Computed values

formula & space group & method & density of states within about 0.2 eV of the Fermi level [states/eV per atom] \\
\hline
TiNbMoSi$_{6}$ (titanium niobium molybdenum silicide) & P2, #3 & WC & 0.336 \\